{"compound": "Sr5CaCu12Si6Se24", "space_group": "C2", "method": "r2SCANh", "theoretical band gap [eV]": 1.82}
{"compound": "olivine-type Mg2SnS4", "lab value": "band gap 2.05 eV (orthorhombic, approximate)", "method": "HSE06", "theoretical band gap [eV]": 3.24}
{"compound": "NaSn2F5", "space_group": "P4_2/nbc", "method": "DD-RSH-CAM with spin-orbit coupling", "theoretical band gap [eV]": 6.06}
{"compound": "KThPt4", "space_group": "R-3m", "method": "r2SCAN", "theoretical band gap [eV]": 0.00}